| Formula | Symmetry | Method | Energy of mixing from ZrH2 and HfH2 in the I4/mmm structure [meV/atom] |
|---|---|---|---|
| tetragonal ZrHfH4 | P4/mmm, no. 123 | RPA@r2SCAN | -0.168 |